Simulation summary

| crystal | symmetry | system | theory | theoretical direct gap Eg,dir [eV] |
|---|---|---|---|---|
| GaIn2BN4 | Cm | at 2 GPa | HSE06@PBE | 1.342 |
| NaCu3O2 | R-3m | at 2.5 GPa | DFT-HSE06 | 2.777 |